Computed values

[DFT (PBE)] tetragonal cadmium telluride (No. 125): calculated least direct gap = 0.75 eV [observed: CdTe (F-43m): band gap = 1.45 eV (bulk)]
[hybrid DFT (HSE06)] rhombohedral cesium strontium iodide (No. 148): calculated least direct gap = 5.09 eV, density = 3.56 g/cm³ [observed: CsSrI3 (Cmcm): density = 4.25 g/cm³ (single crystal, Eu-doped)]